Within PBEsol, CaSb₂RuO₆ in R3 (-4.5% uniaxial strain along [0001]) is found to have a unit-cell parameter a of 5.797 Å, a c lattice constant of 13.92 Å, a ρ_calc of 5.911 g/cm3, an average nearest-neighbour interatomic distance of 2.049 Å, a shortest center-to-vertex distance in the Ca coordination polyhedron of 2.194 Å and a longest Ca bond length in the first coordination shell of 2.386 Å.
MnCo₄Ni₄ in I4/mmm was studied in PBEsol, where its unit-cell parameter a equals 7.411 Å, its c lattice constant equals 3.478 Å, its ρ_calc equals 9.135 g/cm3 and its average nearest-neighbour interatomic distance equals 2.413 Å.